We ran r2SCAN+D3(BJ)-ATM on a Ga-on-Pd substitution in PdBaCl4 in Pbcn, no. 60 (on 1 of 4 sublattice sites) and found that its net spin moment of the cell is 1 μB and its largest spin moment on one atom is 0.702 μB. When a neutral vacancy on the Br sublattice (site 2 of 2) in K4HClBr2 in P2/m, no. 10 (calculated in a cell of 32 atoms) is calculated with AM05, the net spin moment of the cell is 1 μB and the largest spin moment on one atom is 0.129 μB.